Calculated properties

- SrAl2O4(100) (P21/c): r2SCAN ionization potential 4.7 eV